According to HSEsol, TiW3 (Immm) has a computed bandgap energy of 0.00 eV.